Calculated properties

We ran r2SCAN+rVV10 on BaCa2ZnSe4 (Cmcm) and found that its average Bader volume of Ba is 27.6 Å^3, its average Bader volume of Ca is 13.8 Å^3, its average Bader volume of Zn is 13.9 Å^3 and its average Bader volume of Se is 36.6 Å^3.